With G0W0@ωB97X-D3(BJ)//ωB97X-D3(BJ), we obtain for gaseous LuF2 (name: lutetium difluoride) (remark: not checked against measurements) a binding energy of the occupied level numbered 1 from the HOMO, degenerate sets counted once of 7.2 eV, a binding energy of the occupied level numbered 2 from the HOMO, degenerate sets counted once of 13.7 eV, a binding energy of the occupied level numbered 3 from the HOMO, degenerate sets counted once of 14.1 eV, a binding energy of the occupied level numbered 4 from the HOMO, degenerate sets counted once of 14.4 eV, a binding energy of the occupied level numbered 5 from the HOMO, degenerate sets counted once of 14.8 eV and a binding energy of the occupied level numbered 6 from the HOMO, degenerate sets counted once of 17.1 eV.